Simulation summary

1. thallium cadmium chloride (Tl3Cd2Cl7) (I4/mmm, no. 139): optB88-vdW atomic volume 29.9 Å3/atom
2. strontium titanium niobium oxide (Sr2TiNbO6) (I4/m, no. 87): PET-OMAD-S (machine-learned potential) VRH shear modulus G 90.95 GPa, Hill-averaged Young's modulus 231.8 GPa, elastic stiffness constant C11 274.7 GPa, elastic stiffness constant C12 100.6 GPa, elastic stiffness constant C13 115.5 GPa, elastic stiffness constant C33 340.4 GPa
3. K2ZnGeCl6 (R3): HSE lowest Γ-point phonon frequency excluding acoustic modes (imaginary reported as negative) 31.89 cm^-1
4. TlPS2TeSe (P1, no. 1): PET-OMAD-S (machine-learned potential) (remark: without LO-TO splitting) highest-frequency Γ mode without LO–TO splitting 508 cm^-1
5. intermetallic Ta2W2Mo (I4mm, no. 107): GGA-PBEsol lowest Γ-point phonon frequency excluding acoustic modes (imaginary reported as negative) 96.17 cm^-1, ρ_ph(300 K) in the ab plane 4.089 micro-ohm cm, c-axis electron-phonon resistivity at 300 K 5.631 micro-ohm cm, EPC constant λ 0.223, mean free path l_e of conduction electrons at 300 K 19.76 nm
6. intermetallic PtNi5Sn2 (I4/mmm, no. 139): GGA-PBEsol (remark: doubtful) intrinsic resistivity at 300 K 34.0 micro-ohm cm
7. Ba2CoZnO2Se2 (P3m1, no. 156), on the lattice of Sr2CoZnO2Se2: DFT-LDA net spin moment 0.36 Bohr magnetons per atom
8. LiCa2PO (P4/mmm, no. 123): DFT-LDA computed minimum direct energy gap 0.344 eV
9. strontium cadmium zinc silicide (SrCdZnSi2) (I-4m2, no. 119): r²SCAN atomic volume 20.8 Å3/atom
10. intermetallic TaAu (P4/mmm, no. 123): r²SCAN ΔH_f -0.04 eV per atom
11. intermetallic TaPt (P4/mmm, no. 123): GGA-PBEsol atomic volume 15.9 Å3/atom
12. intermetallic VCuAl (I4mm, no. 107): MS1 atomic volume 13.1 Å3/atom